Q: What does hybrid DFT (HSE06) give for cadmium indium vanadium fluoride (CdInVF6) [C2]?
A: The calculated direct band gap is 3.23 eV.